Calculations on VCuGa2 [No. 123] with HSE yield a Debye characteristic temperature from elastic data of 448.6 K.
Calculations on VGaRu2 [No. 123] with HSE yield a Debye characteristic temperature from elastic data of 521.2 K.